PBEsol predicts that Li2O (P42/mnm) has a ΔHf of -1.8 eV/atom. Experimentally, Li2O (Fm-3m) has a formation enthalpy of -596 kJ/mol (298 K).
r²SCAN+SOC gives Hf3Zr2C2N3 (I4mm) (remark: doubtful: it includes the strain energy of another functional's geometry) a ΔHf of -1.6 eV/atom.
TPSS predicts that Sb2Si2O7 (C2/m) has a ΔHf of -2.1 eV/atom.
rev-vdW-DF2 predicts that P8Se11S (P1) (remark: doubtful: it relaxed to a cell whose proportions differ from the given one's by over 8%) has a ΔHf of -0.1 eV/atom.
PET-OMat-S (machine-learned potential) predicts that Cr3V3Ge2 (R32) has a ΔHf of -0.3 eV/atom.
optB88-vdW gives Mg4Hf4Sb3As (Amm2) (remark: doubtful: it includes the strain energy of another functional's geometry) a ΔHf of -0.4 eV/atom.
SevenNet-l3i5 (machine-learned potential) predicts that Ni4Co3Fe2 (C2/m) (remark: doubtful: it relaxed to a cell whose proportions differ from the given one's by over 8%) has a ΔHf of -0.1 eV/atom.
HSE06 gives PdMoTa2 (P4/mmm) (remark: doubtful: it includes the strain energy of another functional's geometry) a ΔHf of -0.3 eV/atom.
mBEEF predicts that a 2D form of PtLi2Br6 (P-31m) (1-layer-thick film) (remark: doubtful: it includes the strain energy of another functional's geometry) has a ΔHf of -1.1 eV/atom.
MS0 gives AuPtCa2 (P21/m) (remark: doubtful: it includes the strain energy of another functional's geometry) a ΔHf of -0.8 eV/atom.
MACE-MPA-0+D3(BJ) (machine-learned potential) gives GaAl3Mg4S10 (Cm) a ΔHf of -1.3 eV/atom.
HSE06 predicts that LaAuGa2 (Cmcm) has a ΔHf of -0.8 eV/atom.
HSE06 gives PdIrHf2 (C2/m) (remark: doubtful: it includes the strain energy of another functional's geometry) a ΔHf of -1.0 eV/atom.
MACE-MPA-0 (machine-learned potential) predicts that Cu4PbBa3Te8 (I4mm) has a ΔHf of -0.7 eV/atom.
rev-vdW-DF2 gives PtSbTe (P213) (remark: doubtful: it includes the strain energy of another functional's geometry) a ΔHf of -0.4 eV/atom.
HSE06 gives CuCaSrN (Cmcm) a ΔHf of -0.4 eV/atom.
PET-MAD-S 1.6 (machine-learned potential) predicts that Mo2TaN3 (P-31m) has a ΔHf of -0.7 eV/atom.
PBEsol gives Mo4Ti4C3N5 (P3m1) a ΔHf of -0.8 eV/atom.
HSE06 predicts that TaInOBr4 (C2) (remark: doubtful: it includes the strain energy of another functional's geometry) has a ΔHf of -1.4 eV/atom.
r²SCAN+SOC gives Ir2Si (Pnma) (remark: doubtful: it includes the strain energy of another functional's geometry) a ΔHf of -0.5 eV/atom.
PBEsol gives MgLa12In3 (P4/mmm) a ΔHf of -0.2 eV/atom.
PBEsol predicts that VAgK2S4 (Fddd) has a ΔHf of -1.0 eV/atom.
HSE06 predicts that Bi2NiRuTi2 (I-42d) has a ΔHf of -0.4 eV/atom.
MS2 gives ilmenite-type TiSnO3 (remark: doubtful: it includes the strain energy of another functional's geometry) a ΔHf of -2.5 eV/atom.